- CoIrGe₄ (P4/mmm, tetragonal), (101) slab, 6.6 Å thick film: GGA-PBEsol work function Φ 4.71 eV
- BaNiGa2 (Cmcm), (001) surface, 14.1 Å film: PET-OMat-S (machine-learned potential) surface energy γ 0.66 J/m²
- ordered Hf₂.₅Zr₀.₅Co₂ (P4/mmm, tetragonal), (110) slab, 6.7 Å thick film: GGA-PBEsol DOS near EF (about ±0.2 eV) 0.757 states/eV per atom, largest single-site spin moment (m_max) 0.324 μB
- Al₄NiRh₂Ir (R-3m, rhombohedral), (10-10) slab, 4.8 Å thick film: r2SCAN+rVV10 work function Φ 4.77 eV
- GaNbTiC (P6₃mc, hexagonal): r²SCAN cell length a 3.085 Å, c 13.55 Å
- CeH₂P₂O₆ (P-3m1, trigonal), two-dimensional structure, 2-layer-thick film: HSE06+D3 calculated bandgap energy 3.44 eV
- Ni₂PtB (Cmcm, orthorhombic), (010) slab, 8.3 Å thick film: r²SCAN DOS near EF (about ±0.2 eV) 0.646 states/eV per atom
- LaBS3 (P21/m), (100) surface, 10.0 Å film: r²SCAN surface energy γ 0.25 J/m²
- Sn₂Rh (I4/mcm, tetragonal): AM05 DOS near EF (about ±0.4 eV) 0.374 states/eV per atom
- La2Ru2Al (Immm), (100) surface, 4.0 Å film: r2SCAN+SOC DOS near EF (about ±0.2 eV) 0.724 states/eV per atom
- Ni₇Y₃Ge₄ (C2/m, monoclinic): GGA-PBEsol DOS near EF (about ±0.4 eV) 0.691 states/eV per atom
- Al₂Ni, (100) slab, film thickness ~13 Å, {111}-oriented with respect to the parent cubic axes: GGA-PBEsol (remark: doubtful) DOS near EF (about ±0.2 eV) 0.549 states/eV per atom